Simulation summary

compound  case  method  remark  ⟨σ_ion v⟩ for Maxwellian electrons at kT_e = 2 eV [m³/s]  ⟨σ_ion v⟩ for Maxwellian electrons at kT_e = 3 eV [m³/s]  ⟨σ_ion v⟩ for Maxwellian electrons at kT_e = 5 eV [m³/s]  ⟨σ_ion v⟩ for Maxwellian electrons at kT_e = 10 eV [m³/s]
gaseous MoH2  name: molybdenum dihydride  binary-encounter-Bethe (BEB) theory on G0W0 levels//ωB97X-D3(BJ)  not checked against measurements  6.1e-16  3.8e-15  1.9e-14  7.4e-14
gaseous Ag(Me-amd)  name: (N,N'-dimethylacetamidinato)silver  binary-encounter-Bethe (BEB) theory on G0W0 levels//ωB97X-D3(BJ)  not checked against measurements  1.3e-15  7.4e-15  3.8e-14  1.8e-13